Ba2ZnAl7 (space group P-4m2), Sr substituting for Ba, 1 in 8 by SCAN+rVV10 → density of electronic states g(E) within roughly 0.4 eV on either side of the Fermi level 0.283 states/eV per atom
ZrTi₂V₃C₆ (space group C2/m), Mn dopant on a Ti site, 1 in 4 by DFT (LDA) → density of electronic states g(E) within roughly 0.4 eV on either side of the Fermi level 0.479 states/eV per atom, spin polarization around the Fermi energy 3.57 %, net spin magnetisation per cell 1.647 μ_B, maximum site-projected spin moment 1.956 μ_B
MgFeRhPt (space group F4̄3m), neutral Rh-on-Mg antisite, 32-atom cell by DFT (r2SCAN) → density of electronic states g(E) within roughly 0.4 eV on either side of the Fermi level 0.577 states/eV per atom, spin polarization around the Fermi energy -47.60 %, net spin magnetisation per cell 36 μ_B, maximum site-projected spin moment 3.520 μ_B
La₂Pt₄AlGe₃ (space group P4̄m2), neutral Pt monovacancy (site 3 of 3), 30-atom cell by DFT-PBEsol → density of electronic states g(E) within roughly 0.4 eV on either side of the Fermi level 0.584 states/eV per atom